Calculated properties

r²SCAN gives diffusion of the interstitial N along the Σ3 (111)[1-10] symmetric tilt grain boundary in CsCl-type RhAl (remark: not checked against measurements) a defect segregation energy with respect to bulk RhAl (negative = bound) of -1.29 eV.
detailed balance with unit sticking on r2SCAN+rVV10//rev-vdW-DF2 gives C2H2 adsorbed on θ-CuAl2(001) with Al termination (remark: the same calculation in rev-vdW-DF2 missed its lab check on binding energies) a log10(k_des/s⁻¹) at 200 °C of -9.0, a log10(k_des/s⁻¹) at 300 °C of -4.6 and a log10(k_des/s⁻¹) at 400 °C of -1.4.